DFT results

| formula | symmetry | system | theory | remark | result |
|---|---|---|---|---|---|
| rutile TiO$_2$ | - | $\mathrm{V_{Ti}}$–$\mathrm{V_{O}}$ center, charge -2, atom: Ti with 5 O at 1.79 to 2.01 Å, 2.2 Å from the defect | HSE06 ΔSCF on r2SCAN geometries | such values missed their lab check, which had only other elements | Ti 2p BE shift vs. pristine crystal -0.44 eV |
| wurtzite Zn0.67Mg0.33O with La on 12.5% of the cation sites and compensating vacancies on 6.25% of the cation sites | - | stress-free, one quasi-random Zn23Mg16La6O48 cell | r²SCAN | not checked against measurements | a 3.336 Å; lattice constant c 5.156 Å |
| MgO | - | point defect $\mathrm{Nb_{Mg}}$, q = +3, n$_{def}$ = 1 × 10²⁰ cm⁻³, no scattering by free carriers | PBEsol (partly with r2SCAN force constants) + T-matrix and Boltzmann transport | the same calculation in r2SCAN missed its lab check on dopants that give free carriers | average phonon-defect scattering rate at 2 THz due to the mass difference only 1.1 ns⁻¹; average phonon-defect scattering rate at 3 THz due to the mass difference only 11 ns⁻¹; average phonon-defect scattering rate at 4 THz due to the mass difference only 120 ns⁻¹; average phonon-defect scattering rate at 6 THz due to the mass difference only 92 ns⁻¹; average phonon-defect scattering rate at 8 THz due to the mass difference only 28 ns⁻¹; average phonon-defect scattering rate at 12 THz due to the mass difference only 19 ns⁻¹ |
| amorphous-phase Ga$_2$O$_3$ | - | H on metal at an O vacancy holding one H (charge +1) | LAK on r2SCAN geometries | such values missed their lab check, which had only other elements; a learned potential made the glass; some sites include a lasting rearrangement of the glass | mean magnitude of the ²H quadrupolar coupling constant C_Q over 12 sites 0.076 MHz; smallest absolute ²H quadrupole coupling constant C_Q among 12 sites 0.053 MHz; ²H nuclear quadrupole coupling constant C_Q (absolute value, maximum over 12 sites) 0.088 MHz; 1σ scatter of absolute ²H C_Q values over 12 sites 0.010 MHz; size of the quadrupole coupling C_Q of ²H (mean over the 4 sites where it's bonded to 1 Ga) 0.080 MHz; size of the quadrupole coupling C_Q of ²H (mean over the 7 sites where it's bonded to 2 Ga) 0.075 MHz |
| WC | P-6m2 | - | r²SCAN | not checked against measurements | bulk Sharvin conductance per unit area in the [2-1-10] direction at 300 K 0.264 ×10¹⁵ S/m² |
| Cl-Ge(100)(2×1) with one Ge-Cl bond on each dimer atom | - | recoil ejection of Cl from the surface, outermost Cl coordinated to 1 Ge of the surface, kicked straight out along the normal, lateral cell area 1.28 nm², 0 K | r²SCAN | Bader's method divides the host's own bonds unreliably | mean Bader charge on the bonded Ge neighbors before the kick 0.48 e |
| TiO$_2$ (anatase, 16 f.u.) with 1 of the Ti sites occupied by Zn and 1 of the O sites vacant | - | zero-stress geometry in Pm, lowest-energy atomic arrangement found, directions of the perfect anatase cell, taking a ≤ b | LDA | the same calculation in r2SCAN+rVV10 missed its lab check; the cell is polar, so this may be a frozen ferroelectric's response | wavenumber of the soft transverse optical phonon polarised along a 260 cm-1; soft-mode frequency along the b axis 248 cm-1; c-axis soft-mode frequency 333 cm-1; fraction of the a-axis ionic permittivity due to the soft mode 0.26; relative weight of the soft mode in the phonon part of the permittivity (E ∥ b) 0.40; soft-mode fraction of the ionic dielectric constant along c 0.57 |
| gas-phase dissociative ionization e⁻ + In(allyl)Me → In(allyl)⁺ + CH3 + 2 e⁻ | - | - | ωB97M-V//ωB97X-D3(BJ) | not checked against measurements | thermochemical onset at 0 K 7.76 eV |
| wurtzite GaN | P63mc | Si on Ga's site next to a vacancy of Ga, charge +1, spin 3/2, about C1 symmetry, nucleus: N with 3 Ga at 1.93 to 1.94 Å, with the most spin | PBEsol on HSE06 geometries | a state with opposed spins is lower; the ground state is unsure | isotropic ¹⁴N hfcc 7.88 MHz; axial part b of the ¹⁴N hyperfine interaction (A∥ = a$_{iso}$ + 2b) 10.5 MHz; ¹⁴N NQCC 2.99 MHz; site spin magnetisation (Voronoi-cell integration) 0.714 electrons |
| Si(100)-(2×1) passivated with one F per dimer atom (two per dimer) | - | etch step (*Ge)SiF3 + HF(g) → *GeH + SiF4(g) (HF breaking the last Si-Ge back bond; once the site has reacted with 2 F2; Ge in place of three of the site's Si neighbours), surface area of 1.18 nm² per cell | RPBE//r2SCAN+rVV10 | not checked against measurements | reactant adsorption energy before reaction (negative means binding) 0.05 eV; reaction energy ΔE = E(separated products) − E(separated reactants) -1.84 eV |
| outward oxygen transport at the (111)-oriented rhodium surface | - | O coverage 10.6 atoms/nm² (6 per cell), most weakly bound atom moving from its most stable subsurface site (depth ≤ 2.15 Å) to its most stable surface site, the rest staying adsorbed | rev-vdW-DF2 | not checked against measurements; the saddle leads to a state with a displaced host atom | zero-point-exclusive overall barrier height 0.48 eV; zero-point energy (ZPE) contribution to the activation barrier -0.05 eV; ν$_0$(300 °C) 1.2e+13 s⁻¹ |
| one Zn atom replacing one Al atom 4.0 Å under the Al-terminated (110) face of Al$_3$Ta | - | - | rev-vdW-DF2 | this method missed its lab check on pure metals | reaction energy ΔE for host + Zn(s) → Zn-substituted host + Al(s) 0.32 eV |
| Br in place of one Ni atom 3.3 Å below the Ni/Si-terminated NiSi(010) surface | - | axes b < a < c | rev-vdW-DF2 | this method missed its lab check on pure metals; metastable, as a structure with a displaced host atom lies lower | ΔE$_{sub}$ for μ(Br) = E(HBr gas) − ½ E(H$_2$ gas) and μ(Ni) = E(FM solid Ni) 5.12 eV |
| 2nd Si-N scission intermediate (Si nitride model cluster: Si(NH$_2$)$_2$(OH)-NH$_2$, etching species: HF$_2$⁻, solvent: water) | - | 3 further explicit waters, etchant at 1 mol/L, associative path; at this point: adduct | ωB97M-V/SMD//B3LYP-D4 | - | WBI(Si–N_leaving) 0.42; IAO net charge q(Si) of the central atom 1.81 e; q$_{IAO}$(leaving N) -0.78 e; Wiberg bond order of the new Si–F bond 0.49 |
| otherwise hydrogen-terminated 4H-SiC(000-1) surface with steps one bilayer high | - | reaction CH3* + H* → CH4(g) (recombinative desorption) at two neighbouring atoms of a step's edge (Si-CH3 and Si-H), A = 2.62 nm² per surface cell | r2SCAN+rVV10 | - | transition-state Bader charge of the reacting H atom 0.12 e; transition-state Bader charge of the reacting C atom -0.41 e |
| an adatom of H on free-standing monolayer WS2 (2H) under 4% biaxial tension | - | - | r2SCAN+rVV10 | depends on the cell's size; the carrier is lower when delocalised; the same atoms are lower as another defect; such values missed their lab check | transition level ε(0/−) measured from the VBM 1.54 eV; transition level ε(0/−) measured down from the CBM -0.52 eV; CTL (0/-1) w.r.t. vacuum -4.15 eV |